First-principles data

Calculations on the neutral In vacancy ($\mathrm{V_{In}}$) in LiInTe$_2$ (lithium indium ditelluride) (P3m1, #156) (calculated in a cell of 36 atoms) with PBE (remark: doubtful) yield a net spin moment of the cell of 0.416 μB and a largest spin moment on one atom of 0.027 μB. Calculations on neutral antisite Li on the Nb sublattice ($\mathrm{Li_{Nb}}$) in Li$_2$NbBiO$_6$ (R3, #146) (calculated in a cell of 40 atoms) with TPSS yield a net spin moment of the cell of 4 μB and a largest spin moment on one atom of 0.567 μB. With r2SCAN, we obtain for a Ga substitutional on Mg ($\mathrm{Ga_{Mg}}$) in alpha-magnesium dihydride (P4$_2$/mnm, #136) (sublattice concentration 1/16) (remark: doubtful: the moment doesn't fit the electron count, so bands are partly filled on this k-mesh) a net spin moment of the cell of 0.556 μB and a largest spin moment on one atom of 0.160 μB. Calculations on a neutral Na vacancy in O3-NaCrO2 (R-3m) (28-atom cell) with r2SCAN (remark: not the ground state) yield a net spin moment of the cell of 20 μB and a largest spin moment on one atom of 2.855 μB.